Simulation summary

Crystal & System & Method & Remark & Result \\
\hline
Si(111), with one Br on each top Si atom & etch step (*Si)3SiBr + HF(g) → (*Si)2SiBrF + *SiH (HF breaking the Si-Si back bond), 1.15 nm² cell & HSE06-D3(BJ)//r2SCAN+rVV10 & r2SCAN+rVV10 missed its lab check on barriers; a higher saddle may lie on the way; other bonds change too; the product probably lies well above its usual form & activation energy of the reverse reaction 1.73 eV \\
hydrogen-terminated germanium (110) with one Ge-H bond per top-layer atom & etch step (*Ge)Ge(OH)3 + H2O(g) + NH3(g) → *GeH + Ge(OH)4(g) + NH3(g) (H2O breaking the last Ge-Ge back bond, with NH3 as the proton's relay; once the site has reacted with 2 H2O), simulation cell of 1.36 nm² & rev-vdW-DF2//r2SCAN+rVV10 & r2SCAN+rVV10 missed its lab check on barriers; may include the relief of strain in an etched pit & reverse energy barrier ΔE‡ relative to an intermediate 1.31 eV \\
bare AlN(10-10) & etch step *AlBr + HBr(g) → *AlBr-Br + H (on 1 N), where Br is shared with Al (HBr splitting its H-Br bond; once the site has reacted with 1 HBr), 0.93 nm² cell & r2SCAN+rVV10 & not checked against measurements; a barrierless path may exist; the molecule first splits at other atoms; the product isn't quite the equation's & reverse energy barrier ΔE‡ relative to an intermediate 2.53 eV \\